Calculated properties

r2SCAN on HSE06 geometries predicts that La on Hf's site next to Si on Hf's site in monoclinic HfO2 (P21/c) (charge 0, spin 1/2, about C1 symmetry, nucleus: O with 1 O at 2.10 Å and 3 Hf at 2.11 to 2.17 Å, with the most spin) (remark: a lower, rearranged state exists; in a test radical the isotropic part was over 25% off the all-electron value) has an a_iso(¹⁷O) of -99.7 MHz and an axial component of the ¹⁷O hyperfine tensor, (A∥ − A_iso)/2 of -84.1 MHz.

DFT-HSE06 gives the yttrium-carbon pair (Y_Al–C_Al) in alpha-alumina (R3̄c, No. 167) (charge 0, spin 1/2, about C1 symmetry, nucleus: O with 1 C at 1.39 Å and 3 Al at 1.99 to 2.20 Å, 1.39 Å from the atom with the most spin) an a_iso(¹⁷O) of -16.2 MHz, an axial component of the ¹⁷O hyperfine tensor, (A∥ − A_iso)/2 of -13.8 MHz, a ¹⁷O quadrupole coupling constant of -9.07 MHz, an EFG asymmetry parameter η of 0.22, a Voronoi spin population of the atom of 0.069 electrons and a l = 0 projected spin population in the atom's PAW sphere of 0.002 electrons.

DFT-HSE06 predicts that the hydrogen-silicon pair (Hᵢ–Si_Hf) in ordered Hf₀.₅Zr₀.₅O₂ (Pc, No. 7) (polar orthorhombic phase, Hf and Zr in alternate (001) planes, charge 0, spin 1/2, about C1 symmetry, nucleus: O with 1 H at 1.00 Å, 2 Zr at 2.17 to 2.29 Å and 1 Hf at 2.22 Å, 2.81 Å from the atom with the most spin) (remark: this charge is never the stable one) has an a_iso(¹⁷O) of -65.1 MHz, an axial component of the ¹⁷O hyperfine tensor, (A∥ − A_iso)/2 of -15.3 MHz, a ¹⁷O quadrupole coupling constant of -5.46 MHz, an EFG asymmetry parameter η of 0.25, a Voronoi spin population of the atom of 0.085 electrons and a l = 0 projected spin population in the atom's PAW sphere of 0.008 electrons.